Simulation summary

Within TASK on r2SCAN geometries, wurtzite CdSe (P63mc) with I on 2.78% of the Se sites (4.9×10²⁰ cm⁻³) (periodic array of neutral dopants, at the undoped r2SCAN+rVV10 lattice, no spin-orbit coupling) (remark: not checked against measurements) is found to have a number of free electrons per dopant of 1.
a Sn monomer on Ti(0001) was studied in r2SCAN+rVV10 (remark: this method missed its lab check on barriers), where its hopping diffusion barrier in the easiest direction equals 0.012 eV.
An O atom (neighbours Zn at 1.93 Å (which has 4 O), Zn at 1.94 Å (3 O), Zn at 1.98 Å (4 O), In at 2.34 Å (6 O)) in amorphous InGaZnO4 (cooled at 270 K/ps) (defect-free, quenched sample 6, 1 eV broadening, energy scale calibrated to ZnO's measured peak) was studied in r2SCAN with a full core hole (remark: such values missed their lab check; a learned potential made the glass), where its onset of the O K-edge absorption (where the cross-section reaches 0.25 Mb) equals 531.96 eV, its centroid of the O K-edge absorption (over 528 to 548 eV) equals 538.66 eV, its peak energy of the O K-edge absorption (1st of 5 peaks) equals 534.7 eV, its peak energy of the O K-edge absorption (2nd of 5 peaks) equals 536.9 eV, its peak energy of the O K-edge absorption (3rd of 5 peaks) equals 541.0 eV and its peak energy of the O K-edge absorption (4th of 5 peaks) equals 542.7 eV.
The B–vacancy complex (B_Al–V_N) in aluminum nitride (AlN) (charge +2, spin 1/2, about Cs symmetry, nucleus: Al with 3 N at 1.84 to 1.85 Å, with the most spin, mean of 2 alike) was studied in r2SCAN on HSE06 geometries, where its quadrupole coupling eQVzz/h of ²⁷Al equals 20.0 MHz and its net spin on the atom (in its Voronoi cell) equals 0.250 electrons.
Within transition-state theory on r2SCAN+rVV10, the etch step (*Ge)2Ge(OH)2 + H2O(g) + H2O(g) → (*Ge)Ge(OH)3 + *GeH + H2O(g) (H2O breaking the Ge-Ge back bond, with a second H2O as the proton's relay; once the site has reacted with 1 H2O) on (111) surface of germanium with every outermost atom terminated by a single hydrogen atom (lateral cell size: 1.25 nm²) (remark: this method missed its lab check on barriers) is found to have a log10 of the rate constant of crossing the barrier in s⁻¹ (from the adsorbed state, 25 °C) of -16.6, a log10 of the rate constant of crossing the barrier in s⁻¹ (from the adsorbed state, 250 °C) of -4.4 and a log10 of the rate constant of crossing the barrier in s⁻¹ (from the adsorbed state, 600 °C) of 2.1.
Ni(CH2CHCH2)Cp adsorbed on Ni/Si-terminated NiSi(010) (axes b < a < c) was studied in detailed balance with unit sticking on r2SCAN+rVV10//rev-vdW-DF2 (remark: the same calculation in rev-vdW-DF2 missed its lab check on binding energies), where its log10 of the desorption rate constant in s⁻¹ (200 °C) equals -13.6, its log10 of the desorption rate constant in s⁻¹ (300 °C) equals -7.9 and its log10 of the desorption rate constant in s⁻¹ (400 °C) equals -3.9.
Within r2SCAN+rVV10, the band of the bend of NH bonded to two Si (the 3rd highest in wavenumber of 3 such; one mode per cell) at the reacting site after the step N-H* + SiMe3Cl → N-SiMe2Cl* + CH4 on β-phase Si3N4 (0001) surface with areal densities of 6.0 NH2/nm² and 6.0 NH/nm² (slab model with a cell area of 1.5 nm²) (remark: not checked against measurements; the product may have lower forms) is found to have an infrared intensity (per cell, field normal to the surface) of 0.0 km/mol.
In on Ga's site next to a vacancy of Ga in β-Ga2O3 (C2/m) (charge -1, spin 1, on the Ga site with 4 O at a mean 1.84 Å and the Ga site with 6 O at a mean 2.00 Å, about Cs symmetry, nucleus: O with 4 Ga at 1.87 to 2.10 Å, 9.73 Å from the atom with the most spin, mean of 2 alike) was studied in PBEsol on HSE06 geometries, where its isotropic ¹⁷O hyperfine coupling a equals -1.13 MHz, its axial ¹⁷O hyperfine coupling b (A∥ = a + 2b) equals -3.68 MHz, its quadrupole coupling eQVzz/h of ¹⁷O equals -2.15 MHz and its net spin on the atom (in its Voronoi cell) equals 0.043 electrons.
Within ωB97M-V/SMD//B3LYP-D4, Ga–O bond scission in Ga(OH)2(H2O)–OSn(OH)3 (cluster model of In-, Ga-, Zn- or Sn-based oxides like IGZO or ITO) by HF in water (3 added explicit waters, c(etchant) = 1 mol/L, via initial addition of the new group to the metal) (remark: this method missed its lab check; includes the metal's uptake of water; the metal may hold too few waters; forms with a further bridge, which can be much lower, were left out) is found to have a Gibbs energy of the reactant complex relative to the separated reactants (25 °C) of -72.5 kJ/mol, a Gibbs energy of the first transition state relative to the separated reactants (Ga-F forms and 3 H transfers, 25 °C) of -55.4 kJ/mol, a Gibbs energy of the second transition state relative to the separated reactants (Ga-O breaks, 25 °C) of -58.5 kJ/mol and a Gibbs energy of the product complex relative to the separated reactants (25 °C) of -70.5 kJ/mol.
Within binary-encounter-Bethe (BEB) theory on G0W0 levels//ωB97X-D3(BJ), gaseous SiFCl2 (name: dichlorofluorosilyl radical) (remark: this method missed its lab check) is found to have a peak total electron-impact ionization cross section of 10.2 Å².
the reaction Rh(acac)(cod)* → Rh(cyclo[CCH2CH2CHCHCH2CH2CH])(acac)* + H* on Rh(211) precovered with 7.9 O per nm² (1.78 nm² cell, acac: acetylacetonate, cod: 1,5-cyclooctadiene) was studied in optB88-vdW//rev-vdW-DF2 (remark: the same calculation in rev-vdW-DF2 missed its lab check on clean surfaces' barriers; the surface itself rearranges; the clean surface was searched harder than the layer; it binds differently on the clean surface), where its energy of the transition state less that on the clean surface, both relative to the gas equals 2.28 eV.
the reaction Ru(CH3)Cp(CO)2(g) + 2 HCHO(g) → Ru(s) + 3 C2H2(g) + 4 CO(g) + 3 H2(g) was studied in RPBE//rev-vdW-DF2 (remark: this method missed its lab check, putting depositions too far uphill), where its electronic reaction energy equals 8.51 eV, its reaction free energy with each gas at 1 bar (200 °C) equals 2.83 eV, its reaction free energy with each gas at 1 bar (300 °C) equals 1.83 eV and its reaction free energy with each gas at 1 bar (400 °C) equals 0.83 eV.
Within r2SCAN+rVV10, 1T-ZrS2 monolayer, free-standing, with adjacent upper-face and lower-face S vacancies at minimum separation and one Ga atom (at its adsorption site) is found to have a Bader charge of Ga of 0.21 e, a shortest Ga-S distance of 2.64 Å and a shortest Ga-Zr distance of 3.27 Å.
Within ωB97X-D3(BJ), the gas-phase ligand exchange Ti(N(CH3)2)3Cp + AlH3 → TiH(N(CH3)2)3 + AlH2Cp is found to have a Ti-H distance (new bond in the first product) of 1.73 Å, a Ti-H Mayer bond order (new bond in the first product) of 0.92, a Hirshfeld charge on the Ti in the first product of 0.43 e, a Al-C distance (new bond in the second product) of 2.23 Å, a Al-C Mayer bond order (new bond in the second product) of 1.88 and a Hirshfeld charge on the Al in the second product of 0.40 e.
the reaction Ir(MeCp)(cod)* → Ir(cyclo[CCH2CH2CHCHCH2CH2CH])(MeCp)* + H* on Ir(211) precovered with 1.1 (MeCp) per nm² (1.82 nm² cell, cod: 1,5-cyclooctadiene) was studied in harmonic transition-state theory on optB88-vdW//rev-vdW-DF2 (remark: the same calculation in rev-vdW-DF2 missed its lab check on clean surfaces' barriers; may be too fast, as any rise to the separated fragments isn't counted), where its log10 of the reaction probability per collision from the gas (300 °C, if the layer doesn't block it) equals 0.0.
Within r2SCAN+rVV10, Al0.67Sc0.33N (wurtzite), Zn content 8.33% and Hf content 8.33% of cation sites (σ = 0, Al24Sc16Hf4Zn4N48 SQS (one configuration), homogeneous P reversal, wurtzite → h-BN-like → inverted wurtzite) (remark: not checked against measurements) is found to have a switching barrier of 46.4 meV per formula unit, an energy of the reversed state relative to the start, with the dopants left in place of 6.6 meV per formula unit and a spontaneous polarization (half the charge switched along c) of 95.7 μC/cm².
Within r2SCAN on r2SCAN+rVV10 geometries, a C atom (bonded to 2 H, and to Cl and Si of the surface) of intact adsorbed CH2 on Si(100)-(2×1), with one Cl on each dimer atom (coverage 0.85 per nm²) (remark: at best metastable, as a reacted form is lower; less sure, as electrons probably drifted into a level that the hole pulls down) is found to have a Bader charge of C (with the core hole, counting its charge) of -1.08 e and an adsorbate's gain of Bader electrons with the core hole (which overstates the charge transfer) of 0.77.
Within HSE06 on r2SCAN geometries, a Ga atom (bonded to 4 O at 1.81 to 1.89 Å) in non-crystalline In–Ga–Zn oxide with [In]:[Ga]:[Zn] = 3:1:1 (quenched sample no. 5, free of defects) (remark: such values missed their lab check; a learned potential made the glass; the sign means little, as η is near 1) is found to have a quadrupole coupling C_Q of ⁷¹Ga of 14.4 MHz.
Within ωB97M-V/SMD//B3LYP-D4, the first intermediate in the aqueous cleavage of the Si-N bond of Si(NH2)F2-NHSiH3 (a cluster model of silicon nitride) by H2PO4⁻ (3 further explicit waters, etchant at 1 mol/L, associative path; at this point: adduct) is found to have a Si-N Wiberg bond order (bond to the leaving group) of 0.79, an intrinsic atomic orbital charge on the central Si of 1.90 e, an intrinsic atomic orbital charge on the leaving N of -1.19 e and a Si-O Wiberg bond order (new bond) of 0.64.
Pd on Sn's site in rutile SnO2 (P42/mnm) (in its lowest form at each charge) was studied in HSE (remark: the supercell may bias an open shell's anisotropy; not checked against measurements), where its slope of the formation energy with tensile biaxial strain in the (001) plane (charge -1, Fermi level at the valence band top) equals 27 meV/% and its slope of the formation energy with tensile strain under uniaxial stress along [100] (charge -1, Fermi level at the valence band top) equals 6 meV/%.
Within RPBE//rev-vdW-DF2, the reaction Zr(CH3O)(MeCp)2(CH3)(g) + 2 SiH2Cl2(g) → ZrSi2(s) + MeCpH(g) + cyclo[C(CH2)CHCHCHCH](g) + 1/2 C2H4(g) + HCHO(g) + H2(g) + 4 HCl(g) (MeCpH: 1-methylcyclopentadiene) (remark: this method missed its lab check, putting depositions too far uphill) is found to have an electronic reaction energy of 6.54 eV, a reaction free energy with each gas at 1 bar (200 °C) of 2.54 eV, a reaction free energy with each gas at 1 bar (300 °C) of 1.81 eV and a reaction free energy with each gas at 1 bar (400 °C) of 1.07 eV.
Li/Nb co-doped rocksalt GaN with 4.17% Li and 4.17% Nb on the cation sites (relaxed lattice parameters and positions (zero stress), one Ga44Li2Nb2N48 SQS, no configurational averaging) was studied in r²SCAN (remark: not checked against measurements), where its lattice constant a equals 4.236 Å.
Within HSE, the S–N complex (S_C–N_i) in 4H-silicon carbide (hexagonal C site, spin moment 1 μB in charge state 0 and 0 μB in charge state -1, metastable in charge state -1) (remark: one charge is never the lowest (negative U); one charge would lose its carrier to a band; such values missed their lab check) is found to have an emission width at 0 K (hole capture at charge -1) of 0.42 eV.
the reaction MoCp(CO)2(NO)(g) + 11/16 CH3CH2OH(g) → Mo(s) + 7/8 CpH(g) + 1/8 CH2CHCCH(g) + 11/16 CH3CHO(g) + 3/2 CO2(g) + 5/8 HCN(g) + 3/16 N2(g) was studied in RPBE//rev-vdW-DF2 (remark: this method missed its lab check, putting depositions too far uphill), where its electronic reaction energy equals -0.05 eV, its reaction free energy with each gas at 1 bar (200 °C) equals -1.75 eV, its reaction free energy with each gas at 1 bar (300 °C) equals -2.07 eV and its reaction free energy with each gas at 1 bar (400 °C) equals -2.39 eV.